Calculations on the neutral Pt vacancy (site 1 of 3) in Ca2Pt4ZnSi3 (space group P-4m2) (simulation box of 40 atoms) with HSE03 yield a density of states within about 0.4 eV of the Fermi level of 0.422 states/eV per atom. Calculations on a CaAuAgIn(110) slab (space group F-43m) (4.9-Å-thick slab) with HSE06 yield a work function of 3.0 eV.